Simulation summary

Task: estimate the r²SCAN+rVV10 result for wurtzite AlN doped with 33.3% Er on the cation sites (fully relaxed, single Al32Er16N48 SQS).
Answer: effective coordination number of Al 3.9, mean bond length of Al 1.920 Å, effective coordination number of Er 4.0, mean bond length of Er 2.207 Å, effective coordination number of N 3.5 and mean bond length of N 1.965 Å

Q: What does rev-vdW-DF2 give for the reaction AlH(MeCp)* → Al(MeCp)* + H* on Al/Sc-terminated Al3Sc(111) (remark: this method puts whole depositions too far uphill)?
A: The reaction energy (each species adsorbed separately) is -0.12 eV.

Task: estimate the DFT-r2SCAN result for the 96 O atoms in low-density a-InGaZnO4 (ρ = 5.24 g/cm³) (melt-quench model no. 8, without defects) (remark: such values missed their lab check; a learned potential made the glass).
Answer: mean size of the quadrupole coupling C_Q of ¹⁷O (over all) 4.10 MHz, mean size of the quadrupole coupling C_Q of ¹⁷O (over the 68 bonded to 3 metals) 4.86 MHz and mean size of the quadrupole coupling C_Q of ¹⁷O (over the 28 bonded to 4 metals) 2.25 MHz

Task: estimate the DFT-HSE06 result for N replacing O in monoclinic HfO2 (#14) (O site with Hf coordination number 3 and average bond distance 2.08 Å, supercell moment 1 μB for charge +4, 0 μB for charge +3, metastable atomic arrangement for charge +3) (remark: it has rearranged away from the named sites; one charge is never the lowest (negative U)).
Answer: mass-weighted displacement ΔQ between the charge states (+4/+3) 3.47 amu^½ Å and largest displacement of an atom between the charge states (+4/+3) 0.32 Å

Q: What does DFT-r2SCAN give for interstitial C at the coincidence interface of RuAl(110) with Ti(0001) (one solute atom per 1.26 nm², matched at 10:18 surface cells, rotated by 5.3°, Ti strained by -2.2% and -4.2%) (remark: not checked against measurements; an idealized interface, with no sites tried inside the Ti; a lower, rearranged form isn't counted; the conductor would break within itself first)?
A: The free-surface segregation energy from an interstitial site in bulk RuAl (negative if bound) (solute on the Ti fracture surface) is -1.50 eV.

Task: estimate the DFT-PBEsol result for the band of the antisymmetric Hf-Cl stretch of Cl bonded to Hf (mixed with the torsion of OH bonded to Si; one mode per cell) at the reacting site before the step O-HfCl3* + N2H4 → O-HfCl2(NHNH2)* + HCl (earlier: HfCl4 binds at O-H and loses Cl as HCl) on α-cristobalite SiO2(101) with 4.9 single silanols per nm² (1.6 nm² cell) (remark: not checked against measurements; less sure, as it couples to atoms that were held).
Answer: infrared intensity (per cell, field normal to the surface) 3.2 km/mol

Q: What does r²SCAN+SOC + Boltzmann transport with a constant mean free path give for Li2In (Cmcm) (r2SCAN structure, axes c < a < b) (remark: the same calculation in r2SCAN missed its lab check)?
A: The ordinary weak-field Hall coefficient at 295 K (negative if electron-like) (field along a) is 3.01 ×10⁻¹⁰ m³/C, the ordinary weak-field Hall coefficient at 295 K (negative if electron-like) (field along b) is 1.88 ×10⁻¹⁰ m³/C, the ordinary weak-field Hall coefficient at 295 K (negative if electron-like) (field along c) is 2.41 ×10⁻¹⁰ m³/C and the ordinary weak-field Hall coefficient at 295 K (negative if electron-like) (averaged over directions) is 2.43 ×10⁻¹⁰ m³/C.

Task: estimate the DFT-HSE06 result for F on O's site in amorphous In-Ga-Zn oxide (In:Ga:Zn = 2:3:1) (mean over 4 sites with 1 In + 2 Ga around the replaced O) (remark: a learned potential made the glass; not checked against measurements).
Answer: reaction energy of filling the O vacancy (negative if favourable) (from ½F2, charge 0 when empty and +1 when filled, Fermi level at the conduction band minimum) -4.18 eV and reaction energy of filling the O vacancy (negative if favourable) (from ½F2, charge +2 when empty and +1 when filled, Fermi level at the conduction band minimum) -4.65 eV

Q: What does one-shot HSE06 on r²SCAN+rVV10 orbitals and geometries give for a free-standing (001) nanosheet of β-Ga2O3 (C2/m) containing 6 layers of cations (indexed with a = 12.2 Å, b = 3.0 Å, c = 5.8 Å, (2×1) slab, each surface with 4 adsorbed H2O per 37 Å²) (remark: this method missed its lab check; some molecules are loosely bound and turn easily; sensitive to the arrangement of H; the k-mesh can miss a band edge)?
A: The ionisation energy (from the bulk band edge, mean of both faces) is 8.18 eV.

Q: What does r²SCAN+rVV10 give for a gain peak (mostly the Si-H stretch of SiH3 bonded to Si) in the infrared difference spectrum (after less before, reacting groups only, field normal to the surface, 20 cm-1 line width) of the step Si2H6(g) → Si2H5* + H* (at two bonded surface atoms (bare Ge and bare Ge)) on Si(110) with adsorbed H covering the rest of the surface (cell area 1.3 nm²) (remark: not checked against measurements; this method's intensities are noisy on Si and Ge, and weak ones by twofold or more; the product may have lower forms)?
A: The infrared intensity gained (per cell, as that of one line of the same height) is 64 km/mol.

Q: What does PBE0-D3(BJ)//ωB97X-D3(BJ) give for gaseous Y(MeCp)3 (name: tris(methylcyclopentadienyl)yttrium) (remark: not checked against measurements)?
A: The vertical ionization energy is 6.72 eV and the adiabatic ionization energy is 6.66 eV.

Task: estimate the DFT-HSE06 result for Mg replacing Si in β-Si3N4 (#176) (charge -1, spin 1/2, about Cs symmetry, nucleus: Si with 4 N at 1.73 to 1.74 Å, 3.34 Å from the atom with the most spin, mean of 4 alike).
Answer: net spin on the atom (in its Voronoi cell) 0.000 electrons and net d spin on the atom (in its PAW sphere) 0.001 electrons